compound & system & theory & remark & C–Ga bond length at the defect [Å] \\
\hline
sapphire (alumina) & carbon–gallium complex (C$_{O}$–Ga$_{Al}$), defect charge -2, C1 point symmetry & RPBE at r²SCAN's lattice & the structure may be metastable in r2SCAN & 1.854 \\